Computed values

formula, symmetry, case, method, computed band gap Eg [eV], expt.
BiGaS3, No. 161, pressure: 0.5 GPa, PBE0, 2.1, -
Ni2PCl, P-4m2, -0.8% biaxial strain in the (110) plane, DFT (PBE), 0.0, -
Cd6S3Se2Te, No. 157, -, PBE0@PBE, 2.0, -
HfTiO4, P-4m2, -, hybrid DFT (HSE06), 3.9, "HfTiO4 (orthorhombic, Pbcn): optical gap = 3.42 eV (nanostructure, nanocrystalline sputtered film, allowed indirect transition, optical transmission)"
Pb6SeTe5, No. 164, uniaxial strain ε = +1% along [11-20], LAK, 1.1, -
CoRu, No. 129, in the unit cell of CoFe, WC, 0.0, -
Br5ClCs2Pb2, No. 42, -0.8% (010) biaxial strain, DFT-LDA, 1.5, -
gray tin (Sn), -, -, PBEsol0, 0.5, "band gap = 0.0 eV (α (gray tin), zero-gap)"
ordered Ge0.75Si0.25, No. 187, uniaxial strain ε = -3% along [0001], DFT-LDA, 0.0, -
Cu2GaInO4, No. 12, pressure: 7.5 GPa, PBE0, 2.8, -
BaCaO6Ti2, No. 25, uniaxial strain ε = +3% along [010], HSE03, 3.0, -
CdMg4O6Zn, No. 10, pressure: 8 GPa, DFT (r2SCAN), 3.4, -